DFT results

## AlH(CH3)2Cl* + RuCl3* → Al(CH3)2Cl* + RuHCl3* on RuAl(100) (Al termination)
harmonic transition-state theory on r2SCAN+rVV10//rev-vdW-DF2 results
remark: the same calculation in rev-vdW-DF2 missed its lab check on barriers; a bond is so stretched that an adsorbate may be little more than its pieces; the barrier may be far too high, as the path may not begin at the reactant's lowest pose
log10 of the forward rate constant in s⁻¹ (200 °C, per site at unit coverages): 5.3
log10 of the forward rate constant in s⁻¹ (300 °C, per site at unit coverages): 6.4
log10 of the forward rate constant in s⁻¹ (400 °C, per site at unit coverages): 7.1

## SiClCH3(ads) → CH3(ads) + SiCl(ads) on TaSi2(10-12) with Si termination
harmonic transition-state theory on r2SCAN+rVV10//rev-vdW-DF2 results
remark: the same calculation in rev-vdW-DF2 missed its lab check on barriers; a lower path, on which other bonds change too, may exist
log10 of the forward rate constant in s⁻¹ (200 °C): -1.3
log10 of the forward rate constant in s⁻¹ (300 °C): 1.2
log10 of the forward rate constant in s⁻¹ (400 °C): 2.9
log10 of the backward rate constant in s⁻¹ (300 °C, per site at unit coverages): -2.2

## the reaction cyclo[CH(SiH3)CHCHCHCH]* → cyclo[CH(SiH2)CHCHCHCH]* + H* on Si-terminated tetragonal MoSi2(112)
harmonic transition-state theory on rev-vdW-DF2 results
remark: this method missed its lab check on barriers
log10 of the forward rate constant in s⁻¹ (200 °C): 0.1
log10 of the forward rate constant in s⁻¹ (300 °C): 2.1
log10 of the forward rate constant in s⁻¹ (400 °C): 3.5
log10 of the reaction probability per collision from the gas (300 °C): -1.9

## surface reaction C$_{2}$H$_{4}$(ads) + O(ads) → CH$_{2}$CH(ads) + OH(ads) on Ru(0001)
harmonic transition-state theory on r2SCAN+rVV10//rev-vdW-DF2 results
remark: the same calculation in rev-vdW-DF2 missed its lab check on barriers
log10 of the forward rate constant in s⁻¹ (200 °C, per site at unit coverages): -1.8
log10 of the forward rate constant in s⁻¹ (300 °C, per site at unit coverages): 0.9
log10 of the forward rate constant in s⁻¹ (400 °C, per site at unit coverages): 2.8
log10 of the backward rate constant in s⁻¹ (300 °C, per site at unit coverages): 4.2

## CHCHCHC* → CCHCHC* + H* on Rh(211)
harmonic transition-state theory on optB88-vdW//rev-vdW-DF2 results
remark: the same calculation in rev-vdW-DF2 missed its lab check on barriers
log10 of the forward rate constant in s⁻¹ (200 °C): 5.9
log10 of the forward rate constant in s⁻¹ (300 °C): 7.2
log10 of the forward rate constant in s⁻¹ (400 °C): 8.1
log10 of the backward rate constant in s⁻¹ (300 °C, per site at unit coverages): 6.1

## AlCl3* + RhCl3* → AlCl4* + RhCl2* on RhAl(110) (Al/Rh termination)
harmonic transition-state theory on r2SCAN+rVV10//rev-vdW-DF2 results
remark: the same calculation in rev-vdW-DF2 missed its lab check on barriers; close to its periodic image, so may depend on the cell's size; an earlier saddle may be higher; further bonds break past the saddle
log10 of the forward rate constant in s⁻¹ (200 °C, per site at unit coverages): 9.8
log10 of the forward rate constant in s⁻¹ (300 °C, per site at unit coverages): 10.2
log10 of the forward rate constant in s⁻¹ (400 °C, per site at unit coverages): 10.4
log10 of the backward rate constant in s⁻¹ (300 °C, per site at unit coverages): 6.6

## reaction Cu(dmap)* → Cu* + dmap* on Cu(111), dmap: 1-dimethylamino-2-propoxide
harmonic transition-state theory on rev-vdW-DF2 results
remark: this method missed its lab check on barriers
log10 of the forward rate constant in s⁻¹ (200 °C): 7.0
log10 of the forward rate constant in s⁻¹ (300 °C): 8.0
log10 of the forward rate constant in s⁻¹ (400 °C): 8.8
log10 of the backward rate constant in s⁻¹ (300 °C, per site at unit coverages): 10.6

## ring opening of adsorbed cyclo[C(CH$_{2}$CH$_{3}$)(O)CCCHCHCH] to CH$_{3}$CH$_{2}$C(O)CCCHCHCH* on Mo(321)
harmonic transition-state theory on RPBE//rev-vdW-DF2 results
log10 of the forward rate constant in s⁻¹ (200 °C): 9.9
log10 of the forward rate constant in s⁻¹ (300 °C): 10.5
log10 of the forward rate constant in s⁻¹ (400 °C): 10.9
log10 of the backward rate constant in s⁻¹ (300 °C): 6.0

## reaction Ru(cyclo[C(CHCH3)CHCHCHCH])(EtCp)* → Ru(EtCp)* + cyclo[C(CHCH3)CHCHCHCH]* on Ru/Si-terminated CsCl-type RuSi(110)
harmonic transition-state theory on r2SCAN+rVV10//rev-vdW-DF2 results
remark: the same calculation in rev-vdW-DF2 missed its lab check on barriers
log10 of the forward rate constant in s⁻¹ (200 °C): 10.2
log10 of the forward rate constant in s⁻¹ (300 °C): 10.8
log10 of the forward rate constant in s⁻¹ (400 °C): 11.1
log10 of the backward rate constant in s⁻¹ (300 °C, per site at unit coverages): 2.7

## surface reaction Ti(NH$_{2}$)Br_ads → Ti(NH$_{2}$)_ads + Br_ads on TiN(100), N/Ti termination
harmonic transition-state theory on r2SCAN+rVV10//rev-vdW-DF2 results
remark: the same calculation in rev-vdW-DF2 missed its lab check on barriers
log10 of the forward rate constant in s⁻¹ (200 °C): -3.6
log10 of the forward rate constant in s⁻¹ (300 °C): -0.7
log10 of the forward rate constant in s⁻¹ (400 °C): 1.3
log10 of the backward rate constant in s⁻¹ (300 °C, per site at unit coverages): 11.4

## the reaction CHOH* → HCO* + H* on Al/Co-terminated CoAl(110)
harmonic transition-state theory on optB88-vdW//rev-vdW-DF2 results
remark: the same calculation in rev-vdW-DF2 missed its lab check on barriers
log10 of the forward rate constant in s⁻¹ (200 °C): 8.9
log10 of the forward rate constant in s⁻¹ (300 °C): 9.8
log10 of the forward rate constant in s⁻¹ (400 °C): 10.4
log10 of the backward rate constant in s⁻¹ (300 °C, per site at unit coverages): -0.8

## reaction Si(CH3)(N(C(CH3)(NCH3))(CH3))* → Me-amd* + SiCH3* on Ir(111), Me-amd: N,N'-dimethylacetamidinate
harmonic transition-state theory on optB88-vdW//rev-vdW-DF2 results
remark: the same calculation in rev-vdW-DF2 missed its lab check on barriers
log10 of the forward rate constant in s⁻¹ (200 °C): 10.8
log10 of the forward rate constant in s⁻¹ (300 °C): 11.2
log10 of the forward rate constant in s⁻¹ (400 °C): 11.5
log10 of the backward rate constant in s⁻¹ (300 °C, per site at unit coverages): 6.9